Simulation summary

[r2SCAN+rVV10] α-cristobalite SiO2(101) with 4.9 single silanols per nm², band of the O-H stretch of weakly hydrogen-bonded OH bonded to Si and Sn (one mode per cell) at the reacting site after the step Sn-O-H* + HfCl4 → Sn-O-HfCl3* + HCl (earlier: SnCl4 binds at O-H and loses Cl as HCl, then H2O replaces the grafted group's Cl with OH, releasing HCl (three times)), 1.6 nm² cell (remark: not checked against measurements; the product may have lower forms): infrared intensity per cell for polarization perpendicular to the surface = 2.5 km/mol
[r2SCAN+rVV10] clean Ru(0001), band of the Si-C stretch of CH3 bonded to Si (one mode per cell) at the reacting site before the step SiMe3* → SiMe2* + Me* (earlier: SiMe3(NMe2) dissociates at its bond to NMe2), 1.0 nm² cell: mean length of the bonds involved in the stretch = 1.893 Å, bond-parallel Cartesian force constant k∥ between the two bonded atoms = 12.1 eV/Å²
[DD-r2SCAN] theta-Al2O3, N substitutional on O (N(O)), on the O site with 3 Al neighbours at a mean 1.83 Å, net spin 0 μB at charge +3 and 1 μB at charge +2 (remark: it has rearranged away from the named sites; the same atoms are lower as another defect; a lower electronic state was found; one vibration describes it poorly; such values missed their lab check): Huang–Rhys factor in charge state +3, starting from the geometry of charge state +2 = 27, ħΩ (charge +3, +3/+2 configuration coordinate) = 78 meV, Huang–Rhys factor in charge state +2, starting from the geometry of charge state +3 = 93, ħΩ (charge +2, +3/+2 configuration coordinate) = 60 meV
[transition-state theory on r2SCAN+rVV10] Pb adatom on single-layer 1T-PtS2 (remark: this method missed its lab check on barriers; may depend on the cell and k-mesh; only a scale, as the barrier is under 3 kT): Γ_hop per path in the easiest direction at 100 °C = 9.7e+10 s⁻¹, Γ_hop per path in the easiest direction at 250 °C = 2.2e+11 s⁻¹, Γ_hop per path in the easiest direction at 400 °C = 3.5e+11 s⁻¹
[DFT (r2SCAN)] amorphous In-Ga-Zn-O (In:Ga:Zn = 3:1:1), 13 O atoms (those within 4 Å of the defect) at an O vacancy (charge 0; the missing O was bonded to 2 In and 2 Zn; nearest metals Zn at 1.6 Å, Zn at 1.8 Å, In at 1.8 Å, In at 2.5 Å and Zn at 3.7 Å) (remark: not checked against measurements; a learned potential made the glass): site-averaged initial-state O 1s CLBE shift relative to the same sites without the defect = 0.04 eV
[hybrid DFT (HSE06)] wurtzite AlN (P63mc), Ca on Al's site next to Zn on Al's site, in its lowest form at each charge (remark: not checked against measurements): thermodynamic transition level ε(0/-1) relative to the valence band maximum at a hydrostatic volumetric strain of -1.5% = 0.915 eV, thermodynamic transition level ε(0/-1) relative to the valence band maximum at a hydrostatic volumetric strain of +1.5% = 0.906 eV, thermodynamic transition level ε(0/-1) relative to the valence band maximum under -2% biaxial strain in the (001) plane = 1.107 eV, thermodynamic transition level ε(0/-1) relative to the valence band maximum under +2% biaxial strain in the (001) plane = 0.725 eV, (0/-1) charge transition level above the VBM at -1% strain under uniaxial stress along [100], most favorable defect orientation = 0.950 eV, (0/-1) charge transition level above the VBM at +1% strain under uniaxial stress along [100], most favorable defect orientation = 0.877 eV
[DD-r2SCAN] beta-Si3N4 (P63/m, no. 176), H interstitial paired with a Mg substitutional on Si (H(i)–Mg(Si)), net spin 1 μB at charge -2 and 0 μB at charge -3 (remark: one charge is never the lowest (negative U); it has rearranged away from the named sites; the pair isn't bound at some charges; one vibration describes it poorly; such barriers missed their lab check, and real ones can be far lower): classical electron-capture energy barrier from the crossing of the configuration-coordinate curves, initial charge -2 = 0.40 eV, Marcus barrier for electron capture in charge state -2 = 0.05 eV, Marcus barrier for hole capture in charge state -3 = 0.59 eV
[optB88-vdW//PBE0-D3(BJ)] the gas-phase reaction CH3C(CH3)NCHCH2 → CH3C(CH3)N + CH2CH (remark: not checked against measurements): reaction enthalpy at 298 K = 358.3 kJ mol⁻¹
[optB88-vdW//rev-vdW-DF2] the reaction Ni(CH2CHCH2)(Cp)* → Ni(cyclo[CCHCHCHCH])(CH2CHCH2)* + H* on Ni-terminated δ-Ni2Si(100) (axes b < a < c) precovered with 13.4 Si per nm², 1.05 nm² cell (remark: the same calculation in rev-vdW-DF2 missed its lab check on clean surfaces' barriers; the surface itself rearranges; DFT didn't follow the whole path): activation barrier relative to the adsorbed reactant = 1.27 eV, apparent activation barrier, referenced to the gas-phase reactant = -1.06 eV
[r2SCAN+rVV10] polar orthorhombic (Pca21) ZrO2 with Zn on 3.12% of the cation sites and W on 3.12% of the cation sites, stress-free, one quasi-random Zr30ZnWO64 cell, uniform polarization reversal with oxygen crossing the cation planes, through Pbcm: VTS per cation = 32.93 Å3, computed band-gap energy (at the transition state) = 2.74 eV
[LAK + Landauer transport] interstitial O at the Σ3 (112)[1-10] symmetric tilt grain boundary in L12 Al3Sc, 1.22 solute atoms per nm² (remark: the same calculation in r2SCAN missed its lab check on pure metals' clean boundaries; may not be converged): solute-induced increase in specific grain boundary resistance = -0.010 fΩ m², RA product = 1.76 fΩ m², R̄ = 49.7 %, Landauer G/A = 0.2822 ×10¹⁵ S/m²
[r2SCAN on HSE06 geometries] InP, P monovacancy paired with a Si substitutional on In (V(P)–Si(In)), charge +1, spin 1/2, about Cs symmetry, nucleus: P with 1 Si at 2.28 Å and 3 In at 2.61 to 2.62 Å, 2.28 Å from the atom with the most spin, mean of 3 alike (remark: the isotropic part lacks core polarization): A_iso(³¹P) = 81.1 MHz, ³¹P dipolar HFC A_dip (A∥ = A_iso + 2A_dip) = 17.8 MHz
[ωB97X-D3(BJ)] gaseous WH(N(CH3)2)Cp2: molecular dipole moment = 1.98 D
[r2SCAN+rVV10] sphalerite-type AlN with Zn and Mo occupying 25% and 8.33% of the cation sublattice, respectively, stress-free, one quasi-random Al32Zn12Mo4N48 cell: average effective coordination number of Al = 3.9, d_mean(Al), bond length = 1.888 Å, average effective coordination number of Zn = 3.7, d_mean(Zn), bond length = 2.007 Å, average effective coordination number of Mo = 4.0, d_mean(Mo), bond length = 1.866 Å
[HISS] dangling bond on a silicon atom with two Si and one O nearest neighbors, in the vicinity of the HfO2/Si(001) interface, 0.6 Å into the Si from interface 2, the lower (001) face of Si against HfO2, total charge 0, reaction: among the atoms of Si-F + H2O, a step that breaks Si-F, Hf-O, O-Hf, Hf-O and O-H and forms Si-O, O-Hf, O-H, Hf-F and Hf-O (remark: one path at one site in one model; an end point may not be fully relaxed; not checked against measurements): E(initial) w.r.t. isolated passivated site (q = 0) + gas-phase H2O = -0.92 eV
[r2SCAN ΔSCF on r2SCAN+rVV10 geometries] amorphous HfO2 with 6.7 F atoms/nm², Al atom (bonded to 3 C, and to O of the surface) of intact adsorbed AlEt3, coverage 0.84 per nm² (remark: its lab check passed, but had no case like this; one small patch, and a learned potential made the glass; the surface is metastable, as it has a lower form; its calibration, in a metal, may not carry over): Al 2p3/2 core ionization energy (relative to the vacuum level of the surface with no adsorbate, calibrated using one experimental peak) = 78.09 eV
[r2SCAN+rVV10//rev-vdW-DF2] reaction Al(CH3CH(CH2)CH3)2(iPr-amd)* → Al(CH3CH(CH2)CH3)2* + iPr-amd* on Al/Cu-terminated η2-CuAl(001) (axes b < c < a), iPr-amd: N,N'-diisopropylacetamidinate (remark: this method puts whole depositions too far uphill): reaction energy at infinite separation of the adsorbed species = -0.65 eV
[transition-state theory on RPBE//r2SCAN+rVV10] otherwise clean 1 ML Ge/Si(001)-(2×1), reaction Si2H5* → SiH2* + SiH3* (decomposition of an adsorbed fragment; the group's SiH3 moves to a surface Ge atom that is three or more bonds from its site, and its Si atom bonds to a surface Ge atom that is two bonds from its site) at the two atoms of one dimer (Ge-Si2H5 and Ge-H), 2.36 nm² cell (remark: r2SCAN+rVV10 missed its lab check on barriers; a lower path may exist; a state with two lone dangling bonds may have a lower, spin-polarized form; the reference surface relaxed to a lower form): base-10 logarithm of the barrier-crossing rate constant in s⁻¹ at 400 °C = -5.3, base-10 logarithm of the barrier-crossing rate constant in s⁻¹ at 600 °C = -1.1, base-10 logarithm of the barrier-crossing rate constant in s⁻¹ at 800 °C = 1.4
[DFT (r2SCAN)] amorphous In-Zn mixed oxide with a molar In-to-Zn ratio of 1:3, Zn atom (bonded to 4 O; 3.33 Å from the defect) at interstitial H (charge -1; as a hydroxyl; nearest metals Zn at 2.5 Å, In at 2.5 Å, Zn at 2.6 Å, In at 2.7 Å and Zn at 2.7 Å) (remark: such values missed their lab check; a learned potential made the glass; it may ionize in a larger cell; metals trap two of the electrons, and in HSE06 such forms are almost never as stable as charge +1): nuclear quadrupole coupling constant C_Q of ⁶⁷Zn = 20.1 MHz, asymmetry ηQ of the quadrupole coupling tensor = 0.10
[one-shot HSE06 on r2SCAN+rVV10 orbitals and geometries] free-standing wz-AlN(0001) (bulk space group P6_3mc, thickness of 7 cation layers), 2×2 cell, with 3 × (OH⁻ added on the positive face and H⁺ added on the negative face), doped with 1 Ga for Al per 33 Å² cell, dopants in the middle layers (remark: not checked against measurements): solution energy (taking up wurtzite GaN and giving off wurtzite AlN) = 0.024 eV per Ga
[r2SCAN+rVV10] Hf2Si2O5N2 in non-crystalline form, reaction Si-N + HBr → Si-Br + H-N of one molecule with one Si-N bond, at one 1.78 Å bond picked for a low transition state, with the attacked Si bonded to 2 O and 2 N, and the leaving N to 1 Si and 3 Hf at angles of 98°, 112° and 136° to the bond (remark: barely checked against measurements; a learned potential made the glass; other bonds change too; probably about 0.2 eV too low, to judge by coupled cluster on molecules; the search is unsure in glasses with a metal; the highest of 2 saddles; includes the molecule's move from another atom, where it may react more easily; a higher saddle may lie on the way): barrier height from the molecule's lowest-energy configuration adjacent to the bond = 1.54 eV
[hybrid DFT (HSE06)] Si, C interstitial paired with substitutional Pt (C(i)–Pt(Si)), in its lowest form at each charge: lowest eigenvalue of the elastic dipole tensor in charge state -1, with the Fermi level at the VBM (positive for lattice expansion) = -10.0 eV, elastic dipole tensor, middle principal component, q = -1, EF at VBM, positive if the defect expands the lattice = -6.6 eV, maximum principal elastic dipole, charge -1, EF − E_VBM = 0 (positive for expansion) = 17.2 eV
[r2SCAN on HSE06 geometries] monoclinic ZrO2 (P21/c, no. 14), In substitutional on Zr (In(Zr)), charge +1, spin 1, about C1 symmetry, nucleus: Zr with 7 O at 2.08 to 2.21 Å, 3.75 Å from the atom with the most spin (remark: a lower, rearranged state exists; the isotropic part is numerically unsure by about 3 MHz; the isotropic part lacks core polarization; in a test radical the isotropic part was over 25% off the all-electron value): isotropic hyperfine parameter a for zirconium-91 = 6.16 MHz
[LC-ωPBE-D3(BJ)/SMD//B3LYP-D4] the aqueous cleavage of the Ge-O bond of Ge(OH)F2-OSiH3 (a cluster model of SiGe's oxide) by OH⁻, 3 further explicit waters, etchant at 1 mol/L, an alternative to the lowest path found, associative path (remark: this method missed its lab check): Gibbs free energy barrier at 25 °C (largest rise from the reactants or any preceding minimum) = 55.0 kJ mol⁻¹